Task: estimate the r²SCAN+rVV10 result for polar orthorhombic (Pca21) Hf0.5Zr0.5O2 with Y on 6.25% of the cation sites and compensating vacancies on 1.56% of the O sites ((111) film at -3% biaxial strain, one quasi-random Hf15Zr15Y2O63 cell).
Answer: cell volume per cation 32.80 Å3, d_polar, anion average, referenced to fluorite sites 0.275 Å and average in-plane stress (positive = tensile, negative = compressive) -12.5 GPa

Task: estimate the r²SCAN+rVV10 result for polar Pca2₁ Hf0.5Zr0.5O2 with cation-site Al and anion-site F fractions of 3.12% and 1.56% respectively (zero stress, one Zr16Hf15AlO63F special quasirandom structure (SQS)).
Answer: cell volume per cation 33.44 Å3 and d_polar, anion average, referenced to fluorite sites 0.271 Å